First-principles data

1. S$_{2}$Zr (space group P6$_{3}$mc), uniaxial [0001] strain of +3.6%: HSE06+D3 atomic volume 24 Å³/atom
2. C$_{2}$Nb$_{2}$V (space group Immm): HSEsol+SOC atomic volume 12 Å³/atom